[LDA] hexagonal Ni3Sn, +1.2% uniaxial strain along [1-100]: density of electronic states g(E) within roughly 0.2 eV on either side of the Fermi level = 0.607 states/eV per atom
[LDA] ordered WVGe1.5Si2.5 (#99): volume per atom = 13.3 Å3/atom
[MACE-MPA-0 (machine-learned potential)] B5N2P2As (I-4m2), -3% uniaxial strain along [001]: volume per atom = 9.7 Å3/atom
[AM05] Fe3Al (#225): density of electronic states g(E) within roughly 0.2 eV on either side of the Fermi level = 0.949 states/eV per atom, average Fermi velocity = 2.214 10⁵ m/s, spin polarization near EF = -19.21 %, maximum spin magnetic moment on a single atom = 2.289 μB [experimental value: ordered moment 1.46 μB (D03, for Fe, 298 K, A site, neutron diffraction)]